Formula & Symmetry & System & Theory & Result \\
\hline
Bi₂CuRh₂Dy₂ & #115 & - & GGA-PBEsol & E$_{form}$ -0.6 eV/atom \\
CsCl-type CaTl & Pm$\bar{3}$m & wavelength: 555, thickness: 10 & GGA-PBEsol & minimum plasma energy over polarizations 6.43 eV; E$_p$,mid/E$_p$,max of the three principal plasma energies 1; 555 nm reflectivity 51 %; LSPR quality factor −ε′/ε″ (λ = 555 nm) 0.44; L* 80; CIELAB a* 10 \\